Computed values

Formula, Space group, System, Theory, Remark, Result
GeO₁₂Si₃Zr₂, #3, -, B3LYP, doubtful: it includes the strain energy of another functional's geometry, "E_mix (ref. GeSiO₄ and ZrSiO₄, both P2) -25.28 meV per atom"
Al₂Ga₃NP₄, #8, "neutral point defect Gaᵢ, 30-atom cell, from the pure elements", PBEsol+D3(BJ), doubtful: it includes the strain energy of another functional's geometry, ΔE_f 0.71 eV